Calculated properties

[DFT (r2SCAN)] HfSi2O6 in Cm: heat of formation = -2.93 eV per atom
[vdW-DF-C09] Ba2CaAl in P4mm, #99: volume per atom = 38.2 Å3/atom
[DFT (PBEsol)] CoMg in Pm-3m, #221 (remark: without LO-TO splitting): highest Γ-point phonon frequency = 309 cm-1
[DFT (PBEsol)] KMg4Sb3 in R-3m: direction-averaged hole mass mh (harmonic mean) = 0.257 m_0, G_VRH = 18.93 GPa, aggregate Young's modulus Y (VRH) = 46.78 GPa, elastic stiffness constant C11 = 65.97 GPa, elastic stiffness constant C12 = 25.29 GPa
[DFT (LDA)] SrCuGa in P63/mmc: electronic density of states near the Fermi level (within about 0.2 eV) = 0.790 states/eV per atom
[hybrid DFT (HSE06)] SrRh2B2N in I4/mmm, #139: electronic density of states near the Fermi level (within about 0.2 eV) = 0.137 states/eV per atom, G_VRH = 73.12 GPa, aggregate Young's modulus Y (VRH) = 194.3 GPa, elastic stiffness constant C11 = 237.0 GPa, elastic stiffness constant C12 = 188.3 GPa, elastic stiffness constant C13 = 124.8 GPa
[DFT (PBEsol)] Zr2AgAl in I4/mmm, #139: volume per atom = 18.9 Å3/atom
[DFT (PBEsol)] SrAg2Se2 in P-3m1, #164: average electron effective mass = 0.07 m_0
[DFT (r2SCAN)] Zr6GaSi in Pm-3, #200: volume per atom = 20.4 Å3/atom
[hybrid DFT (HSE06)] ZrCrGe in I4/mmm: volume per atom = 16.1 Å3/atom
[DFT (PBEsol)] LaLuFe2O6 in R32 (remark: doubtful: the cell and its end members may not have kept one structure): ΔE_mix vs. R-3c LaFeO3 and R-3c LuFeO3 = 16.19 meV atom⁻¹
[DFT (PBEsol)] MgHfFe4 in F-43m, #216: elastic stiffness constant C44 = 101.4 GPa, maximum atom-resolved spin moment = 1.544 Bohr magnetons, Poisson's ratio (Hill) = 0.270, vL (polycrystal) = 5.642 km/s, aggregate shear-wave velocity VS = 3.165 km/s, Debye temperature ΘD from the average sound velocity = 445.8 K